Simulation summary

RbLi2ScSb2 [P-3m1] by DFT (LDA) → Debye temperature from elastic constants 270.9 K
InGa3Sb4 [Amm2] by PET-OMAD-S+D3(BJ) (machine-learned potential) → Debye temperature from elastic constants 221.1 K
HfSc2N2 [Immm, No. 71] by DFT (PBEsol) → Debye temperature from elastic constants 541.1 K
NbLuO4 [Cmcm, No. 63] by DFT (PBEsol) → Debye temperature from elastic constants 314.4 K